Simulation summary

Calculations on monoclinic Bi1 Na2 Se3 Te1 Y1 in Pm with DFT-LDA (remark: doubtful: it includes the strain energy of another functional's geometry) yield a formation energy of -1.13 eV per atom.
Calculations on rhombohedral ordered Cd0.75Zn0.25Se0.25Te0.75 in R3m with vdW-DF2 yield a formation energy of -0.50 eV per atom.
Calculations on hexagonal hafnium palladium germanide (HfPdGe) in P63mc with optB86b-vdW yield a formation energy of -0.75 eV per atom.
Calculations on MgMn2Au3 in P4/mmm with r²SCAN+rVV10 (remark: not the ground state) yield a formation energy of -0.40 eV per atom.
With DFT (PBEsol), we obtain for tetragonal YZrIn intermetallic in I4mm a formation energy of -0.26 eV per atom.
Calculations on orthorhombic rubidium potassium gold arsenide (RbKAuAs) in Ama2 with optB88-vdW yield a formation energy of -0.58 eV per atom.
Calculations on tetragonal SrRhGa3 intermetallic in I4mm with SCAN yield a formation energy of -0.65 eV per atom.
Calculations on monoclinic zirconium cobalt germanide (Zr2CoGe) in P21/m with AM05 (remark: doubtful: it includes the strain energy of another functional's geometry) yield a formation energy of -0.65 eV per atom.
With DFT (PBEsol), we obtain for rhombohedral Al6 As5 Ga1 P2 in R3m a formation energy of -0.45 eV per atom.
With HSE06 hybrid DFT, we obtain for MgCdSnS3 in P3m1 a formation energy of -0.82 eV per atom.
Calculations on triclinic S3 Se1 Si1 Zn2 in P1 with HSE06 hybrid DFT yield a formation energy of -0.80 eV per atom.
Calculations on orthorhombic ordered Mg0.5Zn0.5S in Pmn21 with DFT (PBEsol) yield a formation energy of -1.08 eV per atom.
With r2SCAN meta-GGA, we obtain for CuHgGaTe3 in Cm a formation energy of -0.28 eV per atom.
With HSE06 hybrid DFT, we obtain for cubic NbIr7 intermetallic in Fm-3m (remark: doubtful: it includes the strain energy of another functional's geometry) a formation energy of -0.32 eV per atom.
Calculations on hexagonal TiNiGa intermetallic in P-62m with AM05 (remark: doubtful: it includes the strain energy of another functional's geometry) yield a formation energy of -0.60 eV per atom.
Calculations on trigonal nickel indium antimonide (Ni2In2Sb) in P-3m1 with DFT-LDA (remark: doubtful: it includes the strain energy of another functional's geometry) yield a formation energy of -0.12 eV per atom.
With DFT (PBEsol), we obtain for hexagonal PtPd3 intermetallic in P-6m2 a formation energy of 0.01 eV per atom.
With DFT (PBEsol), we obtain for CaY2AlO in P4/mmm a formation energy of -1.41 eV per atom.
With rVV10, we obtain for monoclinic Bi3 Ga1 Se3 Te3 in Pm a formation energy of -0.26 eV per atom.
Calculations on monoclinic hafnium molybdenum sulfide (HfMoS4) in Pm with optB88-vdW yield a formation energy of -1.26 eV per atom.
Calculations on tetragonal ScPt2Zn intermetallic in I4/mmm with rev-vdW-DF2 yield a formation energy of -0.98 eV per atom.
Calculations on trigonal Ti3WAl2 intermetallic in P-3m1 with PET-MAD-S 1.6 (machine-learned potential) yield a formation energy of -0.33 eV per atom.
Calculations on monoclinic tin molybdenum sulfide (SnMoS4) in Cm with r²SCAN+rVV10+SOC yield a formation energy of -0.48 eV per atom.
Calculations on rhombohedral Al2 B1 In1 Sb4 in R3m with r2SCAN meta-GGA yield a formation energy of 0.06 eV per atom.
With DFT (PBEsol), we obtain for tetragonal Ba5 O1 Sb2 Te1 in P4/mmm a formation energy of -1.59 eV per atom.
With DFT (PBEsol), we obtain for tetragonal ordered GeS0.25Se0.5Te0.25 in P4mm a formation energy of -0.18 eV per atom.
Calculations on monoclinic Ca1 Cd3 Cl4 F4 in Pm with SevenNet-0+D3(BJ) (machine-learned potential) yield a formation energy of -2.11 eV per atom.
With HSE06 hybrid DFT, we obtain for LaAg2Ga2 in I4/mmm (remark: doubtful: it includes the strain energy of another functional's geometry) a formation energy of -0.46 eV per atom.
With DFT (PBEsol), we obtain for orthorhombic W2IrRh5 intermetallic in Amm2 a formation energy of -0.32 eV per atom.
Calculations on hexagonal zirconium tantalum gallium carbide (ZrTa2GaC2) in P63mc with DFT-LDA (remark: doubtful: it includes the strain energy of another functional's geometry) yield a formation energy of -0.71 eV per atom.
Calculations on RuPt3 in Pm-3m with BEEF-vdW yield a formation energy of 0.07 eV per atom.
With HSE06 hybrid DFT, we obtain for rhombohedral ordered Hg0.5Zn0.5Te in R3m a formation energy of -0.43 eV per atom.